G0W0 from r2SCAN + r2SCAN+rVV10 relaxation energies run on cubic zinc telluride, interstitial cobalt (Co_{i}) (remark: a lower state may be missing; spin-orbit coupling matters here, and is left out; less sure for a partly filled d or f shell; a charge may not be stable; not converged with the cell's size; not checked against measurements) finished: transition level above valence band (0/-1) = 2.33 eV, transition level above valence band (-1/-2) = 2.66 eV
DD-r2SCAN run on β-trisilicon tetranitride, vacancy–phosphorus defect pair (V_{N}–P_{Si}), most stable configuration of each charge state (remark: its two charges lie on unlike sites or axes; not checked against measurements) finished: transition level above valence band (0/-3) = 4.78 eV, pressure coefficient of the transition level's height above the valence band (0/-3) = 26 meV/GPa, pressure coefficient of the transition level's depth below the conduction band (0/-3) = -12 meV/GPa
r2SCAN with HSE06 band edges run on monoclinic zirconium oxide, arsenic substitutional on oxygen (As_{O}), at the 4e position, surrounded by 3 zirconium and 1 oxygen atoms averaging 2.21 Å away (remark: an unsure finite-size correction; the host's gap may be too narrow; this method missed its lab check) finished: transition level above valence band (+5/+3) = 2.10 eV, transition level below conduction band (+5/+3) = 3.11 eV
DD-RSH-CAM run on hawleyite (cadmium(II) sulfide), interstitial nitrogen (N_{i}) (remark: a lower state may be missing; this method missed its lab check) finished: transition level above valence band (+1/0) = 1.85 eV, transition level below conduction band (+1/0) = 0.83 eV
DD-r2SCAN run on 4H-SiC in P63mc, B on Si's site next to a vacancy of C, on the hexagonal site of C and the quasi-cubic site of Si, net spin 1 μB at charge 0 and 0 μB at charge -1 finished: transition level above valence band (0/-1) = 2.89 eV, transition level below conduction band (0/-1) = 0.61 eV
r2SCAN meta-GGA run on A-lanthanum(III) oxide, zinc substitutional on lanthanum (Zn_{La}), spin-polarized, total moment 1 μB at charge state 0 and 0 μB at charge state -1 (remark: the same atoms are lower as another defect; the host itself traps this carrier about as well; this method missed its lab check) finished: transition level above valence band (0/-1) = 0.13 eV, transition level below conduction band (0/-1) = 4.09 eV
DD-RSH-CAM run on GeAsSe in Pnna, interstitial phosphorus (P_{i}) (remark: a lower state may be missing; a charge may not be stable; this method missed its lab check) finished: transition level above valence band (+1/0) = 0.92 eV, transition level below conduction band (+1/0) = 1.56 eV, transition level above valence band (0/-1) = 1.14 eV, transition level below conduction band (0/-1) = 1.34 eV
HSE06 on r2SCAN geometries run on additional Ca atom in organosilicate glass (SiCOH) with a 25% fraction of CH2 bridging groups, mean of per-cell minimum-energy sites (remark: not checked against measurements; the glass is a bond-switching model) finished: transition level above valence band (+2/0) = 3.74 eV
HSE06 hybrid DFT run on an adatom of Ti on free-standing monolayer GaS (remark: the same atoms are lower as another defect; an unsure charge correction; such values missed their lab check) finished: transition level above valence band (-1/-2) = 3.44 eV, transition level below conduction band (-1/-2) = -0.20 eV, transition level relative to the vacuum level (-1/-2) = -3.33 eV
HSE06 hybrid DFT run on w-aluminium nitride, vacancy–yttrium defect pair (V_{Al}–Y_{Al}), total spin moment of 1 μB in the -2 charge state and 0 μB in the -3 charge state, with a metastable structure in the -3 charge state finished: transition level above valence band (-2/-3) = 2.90 eV, transition level below conduction band (-2/-3) = 2.70 eV
DD-r2SCAN run on anatase TiO2 in I41/amd, Mg on Ti's site next to N on O's site, in its lowest form at each charge (remark: the pair may not be bound; not checked against measurements) finished: transition level above valence band (0/-3) = 2.53 eV, pressure coefficient of the transition level's height above the valence band (0/-3) = -11 meV/GPa, pressure coefficient of the transition level's depth below the conduction band (0/-3) = 10 meV/GPa
HSE06 hybrid DFT run on N_O in amorphous In-Ga oxide (In:Ga = 1:2), in place of an O atom that had two Ga neighbors at 1.84 and 1.88 Å and one In neighbor at 2.17 Å (remark: a learned potential made the glass; not checked against measurements, and a related check on crystals missed; one site in one model; includes a lasting rearrangement of the glass) finished: transition level above valence band (+1/-1) = 1.92 eV